formula  symmetry  method  result
Ti2WSi6  C222  r²SCAN  elastic tensor component C$_{11}$ 372 GPa; elastic tensor component C$_{12}$ 62.6 GPa; elastic tensor component C$_{13}$ 72.3 GPa; elastic tensor component C$_{22}$ 370 GPa; elastic tensor component C$_{23}$ 65.0 GPa; elastic tensor component C$_{33}$ 467 GPa
Ga1 Ge1 Mg2 Rh4  P4/mmm, tetragonal  r²SCAN  EFG V$_{zz}$ (Rh) 1.11 ×10²¹ V/m²; asymmetry parameter η of the Rh EFG tensor 0.97; EFG V$_{zz}$ (Ga) -0.17 ×10²¹ V/m²; asymmetry parameter η of the Ga EFG tensor 0.00; magnitude of the Ga quadrupole coupling constant 0.713 MHz; frequency of the uppermost Ga NQR line 0.357 MHz
Hf1 In1 N1 Ti2  P4/mmm, tetragonal  r²SCAN  shear modulus G 61.5 GPa; E-modulus 163 GPa; Poisson ratio (ν) 0.33; crystal density 8.52 g/cc; hydrostatic bulk modulus 156 GPa; A^U 0.82
Li1 Na3 O5 Ru1  P-1, triclinic  r²SCAN  magnitude of the Ru quadrupole coupling constant 113 MHz; frequency of the uppermost Ru NQR line 31.3 MHz